{"compound": "trimethylindium (TMIn) adsorbed on a bare Au(111) slab", "system": "undissociated, 0.86 molecules/nm²", "method": "r²SCAN+rVV10", "remark": "the real surface's reconstruction is left out; at best metastable, as a reacted form is lower in r2SCAN+rVV10", "shortest bond from adsorbate In to surface Au [angstrom]": 3.01, "largest change in d(In–C) from the free to the adsorbed molecule [angstrom]": 0.043}